Computed values

(001) wolframite-type iron(II) molybdate surface, 9.8 Å slab; HISS; magnetic moment 0.7 μB/atom
Sr₃IrO₆ (C2/m); MS0; magnetic moment 0.3 μB/atom
(100) antiperovskite Cr₃NAs surface, 5.3 Å slab; DFT (PBEsol) (remark: doubtful: the cells may be in different spin or electronic states, so their differences needn't come from the stated change); magnetic moment 0.7 μB/atom
(101̄0) BaRuV₂O₈ surface (P3̄m1), 4.8 Å slab; DFT (PBEsol); magnetic moment 0.2 μB/atom
CaNiO3 (I4/mcm), (100) surface, 10.1 Å film; HSE06 hybrid DFT; magnetic moment 0.2 μB/atom
Ba2PoMnO6 (Fm-3m); PBEsol+SOC (remark: not the ground state); magnetic moment 0.3 μB/atom
(112̄0) RbIrPoO₆ surface (P312), 5.5 Å slab; r²SCAN+rVV10; magnetic moment 0.1 μB/atom
(001) Rb₃Mn₂Br₇ surface (I4/mmm), 13.6 Å slab; r²SCAN+rVV10 (remark: not the ground state); magnetic moment 0.8 μB/atom